Computed values

With HSE06, we obtain for Pb5SeTe4 (C2/m) a formation enthalpy of -0.49 eV atom⁻¹.